Simulation summary

At the RPBE//rev-vdW-DF2 level, CH$_3$C(O)O* → CH$_2$C(O)O* + H* on Ru(0001) (remark: not checked against measurements) shows a reaction energy at infinite separation of the adsorbed species of 0.46 eV. At the harmonic transition-state theory on rev-vdW-DF2 level, the reaction HCOO* → HCO* + O* on Mo(321) (remark: this method missed its lab check on barriers) shows a log10 of the forward rate constant in s⁻¹ at 200 °C of 9.1, a log10 of the forward rate constant in s⁻¹ at 300 °C of 9.7, a log10 of the forward rate constant in s⁻¹ at 400 °C of 10.1 and a log10 of the reverse rate constant in s⁻¹ at 300 °C, per site at unit coverages of -1.0. At the rev-vdW-DF2 level, SiH3(NiPr2) adsorbed on bare Pt(111) (coverage 0.94 per nm², reacted: split into SiC6H14N (on Pt) and 3 × H (on Pt), 3 Si-H bonds opened) (remark: the same calculation in r2SCAN+rVV10 missed its lab check; other products may be lower) shows a reactive adsorption energy from the gas (negative if exothermic) of -4.35 eV. At the HSE06 on r2SCAN geometries level, an O atom (bonded to 1 Ga and 2 Zn; 3.41 Å from the defect) at an O vacancy (charge 0; the missing O was bonded to 3 In and 1 Zn; nearest metals Zn at 1.6 Å, In at 2.0 Å, In at 2.3 Å, In at 2.5 Å and Zn at 3.0 Å) in InGaZnO$_4$ in the amorphous phase (remark: such values missed their lab check; a learned potential made the glass) shows an oxygen-17 quadrupolar coupling C_Q of 3.70 MHz. At the ωB97X-D3(BJ) level, gaseous Ag(dmae) (name: (2-dimethylaminoethoxo)silver) shows a zero-point energy correction of 3.925 eV. At the ωB97X-D3(BJ) level, gaseous GaF2 (name: gallium difluoride) shows a zero-point energy correction of 0.094 eV. At the DD-RSH-CAM level, the $\mathrm{Ni_{i}}$ defect in zinc-blende gallium(III) phosphide (space group #216) (remark: a lower state may be missing; this method missed its lab check) shows a maximum stable charge state, q$_{max}$ of 2 e and a lowest charge state that is stable of 0.00 e. At the DD-r2SCAN level, the $\mathrm{Va_{Al}}$ defect in zinc-blende aluminum arsenide (most favourable atomic arrangement for each defect charge) (remark: the same atoms are lower as another defect; the spin is unsure; not checked against measurements) shows a ΔV$_{rel}$ (q = +1, E$_F$ = E$_V$) of 4.9 Å^3, a relaxation volume ΔV$_{rel}$ of the +1 charge state, Fermi energy at the conduction band edge of 2.0 Å^3, a (dE_f/dε_∥)_min over orientations, (001) biaxial strain, tension positive, q = +1, E$_F$ = E$_{VBM}$ of -50 meV/%, an upper bound over defect orientations of the formation energy change per unit tensile biaxial strain in the (001) plane, charge +1, Fermi level at VBM of -13 meV/%, a minimum ∂E$_{form}$/∂ε over orientations, uniaxial tension along [110] with lateral relaxation, charge state +1, Fermi level at E$_v$ of -24 meV/% and a max ∂E$_{form}$/∂ε for [110] uniaxial stress, tension positive, maximum taken over orientations, charge state q = +1, ε$_F$ = VBM of -6 meV/%.